Simulation summary

Calculations on Mo_Ta in TaRhCo4 intermetallic (F-43m, no. 216) (substituted fraction x = 1/4) with PBEsol yield a substitution energy of 1.13 eV.
With PBEsol, we obtain for Ta_Hf in MnHfF6 (manganese hafnium fluoride) (Fm-3m, no. 225) (substituted fraction x = 1/4) a substitution energy of 4.11 eV.
Calculations on In_Cd (site 2 of 2) in CdZn2S3 (cadmium zinc sulfide) (Cm, no. 8) (substituted fraction x = 1/6) with r²SCAN+D3(BJ)-ATM yield a substitution energy of 1.33 eV.
With PBEsol, we obtain for Sb_Mo in CGaMo2 MAX phase (P63/mmc, no. 194) (substituted fraction x = 1/16) a substitution energy of 3.95 eV.